DFT results

NiSi (Pnma), MnP structure with b < a < c, sheared on the (101) plane in the [010] direction, remaining stresses relaxed to zero; DFT-r2SCAN (remark: this method missed its lab check; not well converged with the k-mesh, so an early peak may not be real; the crystal gives way abruptly); ideal shear strength (first maximum of the true stress): 12.7 GPa
GaAs (F-43m), in shear on (110) along [001], other stresses relaxed; HSE06 on r²SCAN geometries (remark: the same calculation in r2SCAN missed its lab check; a rough estimate, from a coarse k-mesh); theoretical strength in shear τ$_{th}$ (estimated at the strain of the r²SCAN stress peak): 15.5 GPa
Si (Fd$\bar{3}$m), ordered As-for-Si substitution (1 per 8 Si sites), neutral Si$_7$As supercell, space group P$\bar{4}$3m, (111)[11$\bar{2}$] shear, all other stress components relaxed; RPBE (remark: not checked against measurements; another distortion may set in much earlier; earlier instabilities weren't tested); ideal shear strength (first maximum of the true stress): 6.34 GPa; engineering shear strain at peak shear stress: 35 %; change in ideal shear strength relative to the pure host: -18.8 %
InP (F-43m), under a constant hydrostatic tension of 2 GPa, in shear on (111) along [11-2], other stresses relaxed, stress and strain counted from the hydrostatic state; RPBE (remark: not checked against measurements; another distortion may set in much earlier); ideal shear strength (first maximum of the true stress): 4.76 GPa; engineering shear strain at peak shear stress: 42 %